DFT results

[r²SCAN+rVV10//rev-vdW-DF2] the reaction Ni(CH2CHCH2)2* → Ni(CH2CHCH2)* + CH2CHCH2* on Ni-terminated δ-Ni2Si(100) (axes b < a < c) (remark: this method puts whole depositions too far uphill): reaction energy with each species adsorbed separately = -0.55 eV
[HSE06-D3(BJ)//r²SCAN+rVV10] Si(100) 2×1 with both atoms of every dimer bearing one Cl, etch step Cl2(g) → Cl (near the surface, with no covalent bond to it) + Cl (on a further Si), with none of the surface's bonds parted (the first reaction of Cl2 near the Si-Ge back bond of (*Ge)SiCl3; once the site has reacted with 2 Cl2; Ge in place of two of the site's Si neighbours), 1.18 nm^2 surface supercell (remark: not checked against measurements; includes the strain of a crowded layer; the product is barely a minimum): reaction energy relative to the separated reactants = 1.28 eV
[GGA-PBEsol] 3-atom Ir cluster on chlorinated monoclinic HfO2(-111), with 2.3 terminal Cl and 6.9 bridging Cl per nm², lowest-energy configuration found, surface reaction allowed (remark: the same calculation in r2SCAN+rVV10 missed its lab check; an atom lies within the surface; it reacts with the surface, and a lower structure may well be missing): energy gain per atom on clustering of isolated adatoms (positive if clustering is favourable) = 1.18 eV, excess energy per atom relative to the bulk metal = 2.26 eV, mean adsorption energy per atom relative to free atoms (positive = exothermic) = 6.11 eV
[r²SCAN] wurtzite BeO [P63mc], interstitial Cl (remark: the guest may have taken a host atom's site): net atomic charge of Cl from Bader analysis, defect charge state +1 = -0.90 e, net atomic charge of Cl from Bader analysis, defect charge state -1 = -0.93 e
[harmonic transition-state theory on rev-vdW-DF2] decomposition step of surface-bound cyclic C(CHC)CCHCHCH to cyclic C(CHC)CCCHCH plus adsorbed H on Rh(211) (remark: this method missed its lab check on barriers): lg(k_fwd/s⁻¹) at 200 °C = 7.3, lg(k_fwd/s⁻¹) at 300 °C = 8.3, lg(k_fwd/s⁻¹) at 400 °C = 9.1, log₁₀(k_−1/s⁻¹), reverse step, per site with θ = 1 for each reacting adsorbate, T = 300 °C = 8.0
[RPBE on r²SCAN geometries] rearranged form of amorphous SiO2 with F, one impact of a neutral 15 eV Ar atom, incident along the normal, on a line that passes 0.56 Å from F 1.4 Å below the top and 0.92 Å from Si 2.3 Å below the top, slab at 0 K, at the moment of the greatest force on the projectile (remark: not checked against measurements; one trajectory, not a mean; a learned potential made the glass): system potential energy measured from that of the unperturbed target and the free projectile = 5.74 eV
[r²SCAN+rVV10] monoclinic (P21/c) ZrO2 with Si on 3.12% of the cation sites and uncompensated vacancies on 3.12% of the O sites, stress-free, one quasi-random Zr31SiO62 cell: density ρ = 5.714 g/cm3, effective polar optical phonon frequency = 351 cm^-1
[transition-state theory on optB88-vdW//r²SCAN+rVV10] clean (110) surface of molybdenum, trimethylgallium adsorbed on a full inhibitor layer of (dimethylamino)trimethylsilane (bound by SiMe3(NMe2) → SiC5H14N* + ½ H2; 2.0 per nm²), less one molecule per cell,, 1.54 nm² supercell, gas pressure 10 Pa (remark: not checked against measurements; with estimated vibrations): log₁₀ of the equilibrium fractional surface coverage of the undissociated molecule at 250 °C, reactions excluded = 0.0